Calculated properties

When a surface F atom (bonded to Al; level with the adsorbate-free surface's top heavy atom; one of 3 alike) beside intact adsorbed MeOH on AlN(0001) with 0.75 F per top-layer Al atom (coverage 1.00 per nm²) is calculated with r2SCAN ΔSCF on r2SCAN+rVV10 geometries (remark: its lab check passed, but had no case like this; the slab has an unscreened polarization field; the slab's own field lowers the top's lines by roughly 0.55 eV against the substrate's; a bond of the surface opens), the F 1s binding energy (referenced to the vacuum level of the adsorbate-free surface, calibrated to one measured line) is 690.59 eV.
When a surface F atom (bonded to Si, and to Al of the adsorbate; 0.1 Å above the adsorbate-free surface's top heavy atom) beside intact adsorbed AlMe3 on F/Si(100)-(2×1) (1 ML, one F per dimer atom) (coverage 0.85 per nm²) is calculated with HSE06 ΔSCF on r2SCAN+rVV10 geometries (remark: its lab check passed, but had no case like this; at best metastable, as a reacted form is lower), the F 1s binding energy (referenced to the vacuum level of the adsorbate-free surface, calibrated to one measured line) is 692.49 eV.
We ran r2SCAN ΔSCF on HSE06 geometries on an added F atom (bonded to 1 Si at 1.64 Å; 1.7 Å into the amorphous SiO2 from the interface at the Si face (0001) of 4H-SiC) at a regular C-C bond with added F (charge -1; 0.2 Å into the 4H-SiC from the interface at the Si face (0001) of 4H-SiC) in a stack of 4H-SiC with SiO2 films on its polar faces (model 4) (remark: atoms' shifts narrowly missed their lab check; one small model of the interface; the passivant doesn't stay bonded at the defect) and found that its F 1s XPS peak position in binding energy (4H-SiC VBM at zero, calibrated to one measured peak) is 683.22 eV.
We ran PBEsol ΔSCF on r2SCAN+rVV10 geometries on an F atom (bonded to C; F-C 1.37 Å; one of 4 alike) of intact adsorbed hexafluorobutadiene on clean GaN(10-10) surface (coverage 1.01 per nm²) (remark: its lab check passed, but had no case like this) and found that its F 1s binding energy (referenced to the vacuum level of the adsorbate-free surface, calibrated to one measured line) is 691.22 eV.